{"formula": "conversion of adsorbed CH3CH2OH to adsorbed CH3CH2O plus adsorbed hydrogen on Ru(0001) covered beforehand by 1.3 DMBD per nm²", "case": "1.59 nm² cell, dmbd: 2,3-dimethylbutadiene", "xc": "rev-vdW-DF2", "d(O–H) at the transition state for the bond being cleaved [Å]": 1.41, "rigid-slab imaginary frequency at the first-order saddle point, given as a positive number [cm^-1]": 1167, "net QTAIM charge on the adsorbate in the transition state [e]": -0.39, "ZPE correction to the forward barrier [eV]": -0.23}
{"formula": "dissociation of adsorbed CH3CHOH into adsorbed CH3CHO and H on Ni(111)", "xc": "rev-vdW-DF2", "d(O–H) at the transition state for the bond being cleaved [Å]": 1.40, "rigid-slab imaginary frequency at the first-order saddle point, given as a positive number [cm^-1]": 1220, "net QTAIM charge on the adsorbate in the transition state [e]": -0.29, "ZPE correction to the forward barrier [eV]": -0.23}